{"compound": "B₆Co₂₀Ta₃", "space_group": "Fm-3m, #225", "method": "r2SCAN", "site moments (B) [μB]": -0.08}
{"compound": "BaCa₉Sr₂", "space_group": "P4/mmm, #123", "method": "r2SCAN", "site moments (Ba) [μB]": 0.07, "site moments (Sr) [μB]": 0.07}
{"compound": "KO₂Yb", "space_group": "P6₃/mmc, #194", "method": "r2SCAN", "site moments (Yb) [μB]": 0.91, "site moments (O) [μB]": 0.04}
{"compound": "CrSnTe₃", "space_group": "P2₁/m, #11", "method": "r2SCAN+rVV10", "site moments (Cr) [μB]": 3.20}